Simulation summary

Calculations on the reaction C4H9S* + H* → BuSH at a full inhibitor layer of butanethiol (bound by BuSH + OH* → C4H9S* + H2O; 3.8 per nm²) on OH-terminated monoclinic HfO2(-111) (2.3 terminal and 2.3 bridging OH nm⁻²) (1.31 nm² supercell) with r2SCAN+rVV10 (remark: the saddle may be that of another motion) yield a net Bader charge of the reacting Hf atom at the TS of 2.68 e, a net Bader charge of the reacting O atom at the TS of -1.26 e, a net Bader charge of the reacting H atom at the TS of 0.02 e and a net Bader charge of the reacting S atom at the TS of -0.08 e.